We ran DFT-r2SCAN on NiAlAm3S7 (P63) and found that its americium site moment is 5.90 μ_B. We ran DFT-r2SCAN on CaLaSi3 (#63) and found that its plasma frequency ωp is 3.12 eV, its RMS Fermi velocity is 4.36 ×10⁵ m/s, its electrical resistivity times electron MFP is 23.4 ×10⁻¹⁶ Ω m², its smallest intraband plasma frequency is 2.34 eV, its ωp,max is 4.06 eV and its product of resistivity and electron mean free path along the most favourable axis is 14.8 ×10⁻¹⁶ Ω m². When PbTaF7 (#11) is calculated with r2SCAN shifted to the HSE06 gap, the direct absorption onset at α = 1 μm⁻¹ is 6.97 eV, the calculated excess of the optical onset over the energy gap is 0.16 eV, the direct absorption onset at α = 10 μm⁻¹ is 7.13 eV, the linear absorption coefficient (direct transitions, 589 nm) is 0.00 per μm and the ideal solar conversion efficiency of a 0.5 micron thick PV cell without phonon-assisted absorption is 0.0 %. We ran DFT-r2SCAN on MgCoRu2C (#123) and found that its elastic constant C11 is 471 GPa, its elastic constant C12 is 107 GPa, its elastic constant C13 is 102 GPa, its elastic constant C33 is 325 GPa, its elastic constant C44 is 80.7 GPa and its elastic constant C66 is 99.0 GPa. We ran r2SCAN+U on BaMn2O(PO4)2 (C2) and found that its average on-site plus induced spin moment μs per Mn is 4 μ_B. We ran DFT-r2SCAN on La5Tl3 (#140) and found that its mean atoms-in-molecules (AIM) basin volume for La is 28.5 Å^3 and its mean atoms-in-molecules (AIM) basin volume for Tl is 41.2 Å^3. We ran DFT-r2SCAN on LaV2Ir2 (#139) and found that its ratio of absorption cross-section to particle volume for a small sphere suspended in water at wavelengths of 400 to 700 nm is 13 μm²/μm³ and its ratio of absorption cross-section to particle volume for a small sphere suspended in water at wavelengths of 700 to 1350 nm is 4.9 μm²/μm³. We ran r2SCAN shifted to the HSE06 gap on KLiMnS2 (#119) and found that its static refractive index n(0) is 2.03, its electronic contribution to the dielectric constant is 4.11, its refractive index at 589 nm is 2.10, its Δn (long-wavelength limit) is 0.116, its optical anisotropy Δn (589 nm) is 0.144 and its Abbe's number is 18. We ran DFT-r2SCAN on Zr3GeP (#63) and found that its elastic constant C11 is 203 GPa, its elastic constant C12 is 98.4 GPa, its elastic constant C13 is 82.4 GPa, its elastic constant C22 is 137 GPa, its elastic constant C23 is 111 GPa and its elastic constant C33 is 219 GPa. We ran DFT-r2SCAN on Ta5FeRu6 (Immm) and found that its mean atoms-in-molecules (AIM) basin volume for Ta is 13.1 Å^3, its mean atoms-in-molecules (AIM) basin volume for Fe is 12.2 Å^3 and its mean atoms-in-molecules (AIM) basin volume for Ru is 17.8 Å^3. When Ca2Au5Ge3 (Ibam) is calculated with DFT-r2SCAN, the mean Bader charge on calcium atoms is 1.48 e, the mean Bader charge on gold atoms is -0.71 e and the mean Bader charge on germanium atoms is 0.20 e. We ran DFT-r2SCAN on Y4InC2Bi (#187) and found that its N(EF) with SOC is 0.26 per eV per atom. When Fr2PBr5 (I4mm) is calculated with r2SCAN+rVV10 shifted to the HSE06 gap, the direct absorption onset at α = 1 μm⁻¹ is 3.38 eV, the calculated excess of the optical onset over the energy gap is 0.24 eV, the direct absorption onset at α = 10 μm⁻¹ is 3.42 eV, the linear absorption coefficient (direct transitions, 589 nm) is 0.00 per μm and the ideal solar conversion efficiency of a 0.5 micron thick PV cell without phonon-assisted absorption is 1.7 %. We ran DFT-r2SCAN on Ba2RhIrSn4 (#38) and found that its occupation n_5p per Ba atom is 6.0, its occupied Ba 5p band centre relative to EF is -13.86 eV, its occupation n_4d per Rh atom is 8.6, its occupied Rh 4d band centre relative to EF is -2.21 eV, its occupation n_5d per Ir atom is 8.3 and its occupied Ir 5d band centre relative to EF is -2.38 eV. When Rb5AgBi2 (#166) is calculated with DFT-HSE06, the calculated smallest direct band-gap energy Eg,dir is 0.98 eV, the calculated band-gap energy (incl. SOC) is 0.35 eV and the calculated minimum direct band gap with spin-orbit coupling is 0.55 eV. When RbNaPtH6 (#149) is calculated with r2SCAN shifted to the HSE06 gap, the direct absorption onset at α = 1 μm⁻¹ is 5.52 eV, the calculated excess of the optical onset over the energy gap is 0.50 eV, the direct absorption onset at α = 10 μm⁻¹ is 5.77 eV, the linear absorption coefficient (direct transitions, 589 nm) is 0.00 per μm and the ideal solar conversion efficiency of a 0.5 micron thick PV cell without phonon-assisted absorption is 0.0 %.